Computed values

| Formula | Space group | Theory | Result |
|---|---|---|---|
| GaSb6P2As5 | R3m | r²SCAN | density 5.205 g/cm³; mean distance to the nearest neighbour 2.612 Å; lattice constant a 4.825 Å; lattice constant c 58.71 Å; mean distance from the Sb site to its 4 nearest neighbours 2.754 Å |
| TaNbSi2C4 | P3m1 | r²SCAN | density 6.386 g/cm³; mean distance to the nearest neighbour 1.959 Å; lattice constant a 3.226 Å; lattice constant c 10.91 Å; mean distance from the Nb site to its 4 nearest neighbours 2.072 Å |